First-principles data

Task: estimate the r2SCAN result for an ordered alloy with C substituting for 1 of 8 N atoms in aluminum nitride in P63mc (wurtzite structure, neutral Al8N7C cell of symmetry Cm).
Answer: volume change per C atom (from the pure host) 3.8 Å³

Task: estimate the TASK result for interstitial H near the interface of GeO2 on Ge(001) (0.8 Å into the amorphous GeO2 from interface 1, bonded to 1 O at charge +1, bonded to 1 O at charge -1) (remark: one site in one model; shallow levels aren't counted; includes a wider rearrangement of the stack; the H stays a proton, with its electrons on the stack's own atoms).
Answer: stable charge with the Fermi level at the VBM of Ge 1 e and stable charge with the Fermi level at the CBM of Ge -1 e

Task: estimate the RPBE on r2SCAN+rVV10 geometries result for one gallium adatom on free-standing graphene bearing a Stone-Wales defect (remark: the same calculation in r2SCAN+rVV10 missed its lab check).
Answer: binding energy (at its deepest site, against the free atom, positive if bound) 1.16 eV, energy relative to the free atom (at the transition state for passing through) 4.28 eV, energy relative to an adatom on the pristine sheet (at its deepest site) -0.68 eV and energy relative to an adatom on the pristine sheet (at the transition state for passing through) 4.76 eV

Task: estimate the DD-r2SCAN result for an interstitial Rh atom in hexagonal gallium nitride (lowest-energy configuration for each charge state) (remark: not checked against measurements).
Answer: relaxation volume (charge -1, Fermi level at the valence band top) 21.4 Å³, relaxation volume (charge -1, Fermi level at the conduction band bottom) 15.4 Å³, slope of the formation energy with tensile biaxial strain in the (001) plane (charge -1, Fermi level at the valence band top) -444 meV/%, slope of the formation energy with tensile strain under uniaxial stress along [100] (charge -1, Fermi level at the valence band top, minimum over orientations) -183 meV/% and slope of the formation energy with tensile strain under uniaxial stress along [100] (charge -1, Fermi level at the valence band top, maximum over orientations) -81 meV/%